First-principles data

Within r2SCAN on HSE06 geometries, Al on Zr's site next to Ta on Zr's site in monoclinic ZrO2 (P21/c) (charge +1, spin 1/2, about C1 symmetry, nucleus: O with 1 Al at 2.07 Å and 2 Zr at 2.31 to 2.36 Å, with the most spin) (remark: a lower, rearranged state exists) is found to have a quadrupole coupling eQVzz/h of ¹⁷O of -13.1 MHz and a net spin on the atom (in its Voronoi cell) of 0.804 electrons.

Co_{Hf} in ordered Hf0.5Zr0.5O2 (Pc) (polar orthorhombic phase, Hf and Zr in alternate (001) planes, charge -2, spin 3/2, about C1 symmetry, nucleus: O with 2 Zr at 2.11 to 2.21 Å, 1 Co at 2.14 Å and 1 Hf at 2.19 Å, 2.14 Å from the atom with the most spin) was studied in r2SCAN on HSE06 geometries, where its quadrupole coupling eQVzz/h of ¹⁷O equals -0.77 MHz and its net spin on the atom (in its Voronoi cell) equals 0.036 electrons.

The Y_{Hf}–Y_{Hf} center in zircon-type HfO4Si (charge 0, spin 1, about C2h symmetry, nucleus: O with 1 Si at 1.59 Å, 1 Hf at 2.10 Å and 1 Y at 2.36 Å, 2.49 Å from the atom with the most spin, mean of 2 alike) was studied in r2SCAN on HSE06 geometries, where its quadrupole coupling eQVzz/h of ¹⁷O equals -2.83 MHz and its net spin on the atom (in its Voronoi cell) equals 0.032 electrons.

Within r2SCAN on HSE06 geometries, Be on Ga's site next to Si on Ga's site in β-Ga2O3 (C2/m) (charge +1, spin 1/2, on the Ga site with 4 O at a mean 1.84 Å and the Ga site with 4 O at a mean 1.84 Å, about Cs symmetry, nucleus: O with 1 Be at 2.04 Å and 2 Ga at 2.06 Å, with the most spin) is found to have a quadrupole coupling eQVzz/h of ¹⁷O of -12.6 MHz and a net spin on the atom (in its Voronoi cell) of 0.844 electrons.